Simulation summary

At the r²SCAN+rVV10 level, a Si dopant on an O site (site 1 of 2) in rhombohedral CaNi4O8 (No. 166) (site fraction 1/16) (remark: doubtful: a label or description may not fit the structure that was computed) shows a substitution energy of -4.41 eV. According to DFT-HSE06, the (101) surface plane of tetragonal ScAgTe2 (No. 113) (film 15.1 angstroms in thickness) has an electron affinity of 4.08 eV. At the DFT-r2SCAN level, La substituting for Ba (7-fold site) in Ba2SnBi2 (Cc) (1 in 12) shows a lattice constant a of 4.747 Å, a lattice constant b of 22.51 Å, a lattice constant c of 7.502 Å, a mean distance from the doped site to its 7 nearest neighbours of 3.492 Å and a change in volume per atom of -1.449 %. At the DFT-r2SCAN level, the (110) surface plane of B2 HfRu (No. 221) (film 4.5 angstroms in thickness) (remark: doubtful) shows a work function of 4.22 eV. At the DFT-r2SCAN level, monoclinic Ag2Cu4AsPS8 (No. 6) shows an onset of strong absorption (10 per μm) of 2.113 eV, a reflectance at 589 nm of 28.73 %, a refractive index at 589 nm of 3.238, an extinction coefficient at 589 nm of 0.459, a refractive index at 193 nm of 2.169 and an extinction coefficient at 193 nm of 1.385. According to M08-HX, neutral antisite Se on the S sublattice in monoclinic ordered PbS0.25Se0.25Te0.5 (No. 10) (supercell size: 32 atoms) has a calculated widest gap near the Fermi level of 3.294 eV and a calculated gap between filled and empty levels of 3.294 eV. At the DFT-HSE06 level, CoPdAs6 (C2/m) shows a calculated band gap of 0.00 eV. At the DFT-r2SCAN level, monoclinic ordered Sn0.45Ge0.15Si0.4 (No. 5) shows an energy of mixing from Ge3Si2 and Sn3Si2 in the Imm2 structure of 11.76 meV/atom.